Simulation summary

At the transition-state theory on r²SCAN+rVV10 (no better than guessing on published processes) level, the initial uptake of (cyclopentadienyl)tris(dimethylamido)hafnium with no inhibitor on Ru(0001), with a full layer of H in fcc hollows versus amorphous SiO2 with 4.1 OH per nm² (partial pressure of the precursor: 10 Pa) (remark: this method missed its lab check on sticking probabilities; first steps on ideal surfaces, not a film's selectivity; one patch of a glass that a learned potential made; the slab has a lower form; this approach missed its lab check on selectivity; uptake on H-covered Ru is rough) shows a log10 of the uptake rate on H-covered Ru over that on SiO2 (150 °C) of -8.1, a log10 of the uptake rate on H-covered Ru over that on SiO2 (250 °C) of -7.7 and a log10 of the uptake rate on H-covered Ru over that on SiO2 (350 °C) of -7.4.